{"formula": "HF-induced Si-Cl cleavage in Si(SiH3)3-Cl (halogen-etched Si cluster model, aqueous)", "case": "3 further explicit waters, etchant at 1 mol/L, associative path", "xc": "ωB97M-V/SMD//B3LYP-D4", "remark": "this method missed its lab check; no saddle was found, so a constrained structure stands in for it", "Gibbs free energy of TS2 (Si–Cl bond cleavage) relative to the separated reactants at 25 °C [kJ mol⁻¹]": 10.5}
{"formula": "(NH2 + H)/AlN(10-10) (one Al-NH2 bond per top Al, one N-H bond per top N)", "case": "Zr atom (bonded to 4 Cl, and to 2 N of the surface) of intact adsorbed ZrCl4, coverage 1.08 per nm²", "xc": "r2SCAN+rVV10", "shortest Zr–Cl bond length [Å]": 2.38, "max. Zr-Cl bond distance [Å]": 2.46, "shortest adsorbate–surface Zr–N distance [Å]": 2.36, "d_max(Zr–N) to the surface [Å]": 2.37, "vertical distance above the highest heavy atom of the adsorbate-free surface [Å]": 1.8}
{"formula": "Ga on Hf's site in amorphous Hf41Si11N48", "case": "mean over sites", "xc": "r2SCAN", "remark": "a learned potential made the glass", "Bader charge of Ga [e]": 1.03, "atomic volume of Ga from Bader analysis [Å3]": 12.8, "magnetic moment of the gallium atom, m(Ga) [μB]": 0, "shortest interatomic distance from Ga [Å]": 1.97}
{"formula": "HfSiO4", "sg": "I41/amd", "case": "Sc on Hf's site, net spin 1 μB at charge 0 and 0 μB at charge -1", "xc": "HSE06", "remark": "the same atoms are lower as another defect", "trap level E_t − E_v (-/0) [eV]": 0.41, "trap depth E_c − E_t (-/0) [eV]": 6.83}